Calculated properties

crystal & case & method & remark & In 3d core-level binding energy shift relative to the In average in the defect-free film [eV] \\
\hline
underdense amorphous InGaZnO$_4$ of density 5.24 g/cm³ & In atom (neighbours O at 2.00, 2.03, 2.15 and 2.20 Å; nearest metal Zn at 3.11 Å; 2.33 Å from the defect) at an O vacancy (charge +2; the missing O was bonded to 1 In, 1 Ga and 1 Zn; nearest metals In at 2.3 Å, Zn at 2.4 Å, Ga at 2.8 Å, In at 3.1 Å and Ga at 3.4 Å) & LAK ΔSCF on r2SCAN geometries & not checked against measurements; a learned potential made the glass; without the cell's charged background, about 0.2 eV higher per unit of positive charge & 1.17 \\